Computed values

Compound & Space group & Theory & Result \\
\hline
NpSc2AuO8 & C2/m, No. 12 & r2SCAN meta-GGA & number of electrons in occupied 5d states per Au atom 8.7; DOS-weighted average of E − E_VBM over occupied Au 5d states -3.60 eV; number of electrons in occupied 3d states per Sc atom 1.1; DOS-weighted average of E − E_VBM over occupied Sc 3d states -2.90 eV; number of electrons in occupied 6d states per Np atom 1.7; DOS-weighted average of E − E_VBM over occupied Np 6d states -4.22 eV \\
BaSc2Sb2 & I4/mmm & r2SCAN+rVV10 & number of electrons in occupied 5p states per Sb atom 4.3; EF-referenced center of mass of the occupied Sb 5p partial DOS -2.74 eV \\
Ga5Ru6Hf & Cmmm, No. 65 & r2SCAN meta-GGA & number of electrons in occupied 5d states per Hf atom 2.8; EF-referenced center of mass of the occupied Hf 5d partial DOS -2.89 eV; number of electrons in occupied 4d states per Ru atom 7.4; EF-referenced center of mass of the occupied Ru 4d partial DOS -2.10 eV; number of electrons in occupied 4s states per Ga atom 1.0; EF-referenced center of mass of the occupied Ga 4s partial DOS -7.34 eV \\
PtMg4Si2 & R-3m, No. 166 & r2SCAN meta-GGA & number of electrons in occupied 5d states per Pt atom 9.3; EF-referenced center of mass of the occupied Pt 5d partial DOS -3.65 eV; number of electrons in occupied 3p states per Si atom 4.2; EF-referenced center of mass of the occupied Si 3p partial DOS -2.49 eV \\
Mg5Y4Ca & P4/mmm, No. 123 & r2SCAN meta-GGA & number of electrons in occupied 4d states per Y atom 2.5; EF-referenced center of mass of the occupied Y 4d partial DOS -1.05 eV \\
MoWBiNaO8 & I-4, No. 82 & r2SCAN meta-GGA & number of electrons in occupied 6s states per Bi atom 1.8; DOS-weighted average of E − E_VBM over occupied Bi 6s states -7.96 eV; number of electrons in occupied 6p states per Bi atom 1.1; DOS-weighted average of E − E_VBM over occupied Bi 6p states -4.35 eV; number of electrons in occupied 5d states per W atom 3.1; DOS-weighted average of E − E_VBM over occupied W 5d states -4.16 eV \\
Pd2TlS3 & P-3m1, No. 164 & r2SCAN meta-GGA & number of electrons in occupied 6s states per Tl atom 1.9; DOS-weighted average of E − E_VBM over occupied Tl 6s states -4.81 eV; number of electrons in occupied 6p states per Tl atom 1.0; number of electrons in occupied 4d states per Pd atom 8.8; DOS-weighted average of E − E_VBM over occupied Pd 4d states -3.19 eV; number of electrons in occupied 3p states per S atom 4.5 \\
GaPBr & R-3m, No. 166 & r2SCAN+rVV10 & number of electrons in occupied 4s states per Ga atom 1.0; DOS-weighted average of E − E_VBM over occupied Ga 4s states -7.69 eV; number of electrons in occupied 4p states per Ga atom 1.8; number of electrons in occupied 3p states per P atom 3.6; number of electrons in occupied 4p states per Br atom 5.3; DOS-weighted average of E − E_VBM over occupied Br 4p states -2.04 eV \\
Ho2SiO4S & Pbcm & r2SCAN meta-GGA & number of electrons in occupied 5d states per Ho atom 1.3; DOS-weighted average of E − E_VBM over occupied Ho 5d states -4.92 eV; number of electrons in occupied 3p states per Si atom 0.9; DOS-weighted average of E − E_VBM over occupied Si 3p states -6.93 eV; number of electrons in occupied 2p states per O atom 5.0; DOS-weighted average of E − E_VBM over occupied O 2p states -5.34 eV \\
TlMn2InBr8 & C2/m & r2SCAN+U+rVV10 & number of electrons in occupied 6s states per Tl atom 2.0; DOS-weighted average of E − E_VBM over occupied Tl 6s states -3.35 eV; number of electrons in occupied 6p states per Tl atom 0.7; number of electrons in occupied 3d states per Mn atom 5.2; DOS-weighted average of E − E_VBM over occupied Mn 3d states -3.20 eV; number of electrons in occupied 5s states per In atom 0.9 \\
ZnPtZr & Cmcm, No. 63 & r2SCAN meta-GGA & number of electrons in occupied 4d states per Zr atom 3.2; EF-referenced center of mass of the occupied Zr 4d partial DOS -2.76 eV; number of electrons in occupied 5d states per Pt atom 8.9; EF-referenced center of mass of the occupied Pt 5d partial DOS -4.17 eV; number of electrons in occupied 3d states per Zn atom 10; EF-referenced center of mass of the occupied Zn 3d partial DOS -7.56 eV \\
C8H24Cl6N2Re & Fm-3m, No. 225 & r2SCAN+rVV10 & number of electrons in occupied 2p states per C atom 3.1; DOS-weighted average of E − E_VBM over occupied C 2p states -5.66 eV; number of electrons in occupied 3p states per Cl atom 5.5; DOS-weighted average of E − E_VBM over occupied Cl 3p states -2.51 eV \\
SmNd2Li3Te6 & C2/m, No. 12 & r2SCAN+rVV10 & number of electrons in occupied 5d states per Nd atom 1.9; number of electrons in occupied 5d states per Sm atom 1.9; number of electrons in occupied 5s states per Te atom 1.7; DOS-weighted average of E − E_VBM over occupied Te 5s states -10.37 eV; number of electrons in occupied 5p states per Te atom 4.8; DOS-weighted average of E − E_VBM over occupied Te 5p states -1.95 eV \\
UAuRbTe3 & Cmcm, No. 63 & r2SCAN+rVV10 & number of electrons in occupied 4p states per Rb atom 6.0; DOS-weighted average of E − E_VBM over occupied Rb 4p states -11.39 eV; number of electrons in occupied 5d states per Au atom 9.7; DOS-weighted average of E − E_VBM over occupied Au 5d states -4.13 eV; number of electrons in occupied 6d states per U atom 2.5; number of electrons in occupied 5f states per U atom 3.0 \\
L12 Cu3Pd & - & r2SCAN meta-GGA & number of electrons in occupied 4d states per Pd atom 9.5; EF-referenced center of mass of the occupied Pd 4d partial DOS -2.99 eV; number of electrons in occupied 3d states per Cu atom 9.8; EF-referenced center of mass of the occupied Cu 3d partial DOS -2.51 eV \\
FrAsTeO6 & P312, No. 149 & r2SCAN meta-GGA & number of electrons in occupied 5p states per Te atom 1.3; DOS-weighted average of E − E_VBM over occupied Te 5p states -4.83 eV; number of electrons in occupied 2p states per O atom 5.0; DOS-weighted average of E − E_VBM over occupied O 2p states -2.00 eV \\